Computed values

Task: estimate the r2SCAN+rVV10 result for the reaction [C6H5N]H* + Hf(NMe2)4 → [C6H5N]Hf(NMe2)3* + HNMe2 (Hf(NMe2)4 = tetrakis(dimethylamido)hafnium) at a full inhibitor layer of aniline (bound by aniline → C6H6N* + H*; 1.4 per nm²) on dried amorphous SiO₂ with 1.4 × 10¹⁴ free OH/cm² and strained, exposed surface Si (1.45 nm² surface unit cell) (remark: an unconfirmed saddle; one patch of a glass that a learned potential made; the slab has a lower form).
Answer: shorter of the two reacting H-N distances at the TS 1.02 Å, longer active H-N distance in the transition state 2.24 Å, shorter of the two reacting Hf-N distances at the TS 2.09 Å and longer active Hf-N distance in the transition state 2.88 Å